First-principles data

Within r2SCAN, hydrogen diffusing along a symmetric Σ3 (111)[1-10] tilt boundary in FCC aluminum (remark: this method missed its lab check) is found to have an activation energy for migration of interstitial H along [1-10] of 0.23 eV and an activation energy for migration of interstitial H along [11-2] of 0.23 eV.
H hopping along the Ir/TiN coincidence interface (Ir(111) ∥ TiN(111), N-terminated) (commensurate 16:13 interface supercell, rotated 13.9°, TiN strained 0.8%/0.8%) was studied in r2SCAN (remark: this method missed its lab check; an idealized interface), where its activation energy for migration of interstitial H along [-101] equals 0.91 eV and its activation energy for migration of interstitial H along [1-21] equals 0.91 eV.
H diffusion along the Mo(110)/Ti-terminated TiN(111) coincidence interface (commensurate 14:13 interface supercell, rotated 0.8°, TiN strained 0.2%/-2.7%) was studied in RPBE (remark: the same calculation in r2SCAN missed its lab check; an idealized interface), where its activation energy for migration of interstitial H along [-111] equals 0.59 eV and its activation energy for migration of interstitial H along [1-12] equals 0.59 eV.
Within RPBE, H diffusion along the Cu(111)/Si-terminated 3C-SiC(111) coincidence interface (commensurate 13:9 interface supercell, rotated 13.9°, SiC strained -1.4%/-1.4%) (remark: the same calculation in r2SCAN missed its lab check; an idealized interface) is found to have an activation energy for migration of interstitial H along [-101] of 0.34 eV and an activation energy for migration of interstitial H along [1-21] of 0.34 eV.
H diffusion along the coincidence interface of Cu(111) with Ru(0001) (matched at 13:12 surface cells, rotated by 16.1°, Ru strained by -2.7% and -2.7%) was studied in RPBE (remark: the same calculation in r2SCAN missed its lab check; an idealized interface), where its activation energy for migration of interstitial H along [-101] equals 0.30 eV and its activation energy for migration of interstitial H along [1-21] equals 0.30 eV.
H diffusion along the Σ9 (114)[1-10] symmetric tilt grain boundary in fcc Rh was studied in r2SCAN (remark: this method missed its lab check), where its activation energy for migration of interstitial H along [1-10] equals 0.14 eV and its activation energy for migration of interstitial H along [22-1] equals 0.60 eV.
H diffusion along the Σ = 5 symmetrical [001] tilt boundary on the (210) plane in body-centred cubic Nb was studied in r2SCAN (remark: this method missed its lab check), where its activation energy for migration of interstitial H along [001] equals 0.19 eV and its activation energy for migration of interstitial H along [1-20] equals 0.27 eV.